Computed values

Ge3 Nb2 Zr2 (C2/m) by HSE06 => volume 18.3 Å³/atom
C$_4$H$_6$AuF$_6$N$_2$P (Pa$\bar{3}$), uniaxial ε_[110] = +2%, ε$_⊥$ = 0 by rVV10 (remark: doubtful: the cells may differ in a second way, such as a distortion that only some of them made, so their differences needn't come from the stated change) => hole mass (harmonic mean over directions) 7.274 m_e, energy relative to the unstrained cell -0.031 meV/atom
As1 Ba4 Br1 Te2 (I4/mmm) by PBEsol => bulk modulus 30 GPa
BaZnSb2 (P4/nmm), +2.4% biaxial strain in the (001) plane, other dimensions held by HSE12s => energy relative to the unstrained cell 11.76 meV/atom, mean in-plane stress, positive in tension 2.416 GPa
LaFeNb2O7Br (P4/mmm) by PBEsol+SOC => net moment 0.35 μB/atom
Mg1 Pd2 Zn1 (P4/mmm), ordered, space group P4/mmm, 33% unlike pairs by MS0 (remark: doubtful: the k-mesh, or the interpolation on it, may be too coarse) => density of states within about 0.4 eV of the Fermi level 0.341 states/eV per atom
Ca1 O8 S2 Sr1 (R$\bar{3}$), uniaxial ε_[0001] = +1.6%, ε$_⊥$ = 0 by HSE06 => mean distance to the nearest neighbour 1.659 Å, shortest distance from O to its first shell of neighbours 1.468 Å, longest distance from O to its first shell of neighbours 1.468 Å
Al2 Bi1 O5 (C2/c), lattice fixed to that of In$_2$BiO$_5$ by r2SCAN => density of states within about 0.4 eV of the Fermi level 0.330 states/eV per atom